At the DFT-r2SCAN level, Gd2ZrO5 [Cmcm] shows a crystal density of 6.23 g/cm3, a decomposition energy ΔEd (compound minus competing phases) of 54 meV per atom and an E_coh of 7.20 eV per atom. According to DFT-r2SCAN, delta′-strontium metasilicate (011) has a surface energy of 0.93 J/m².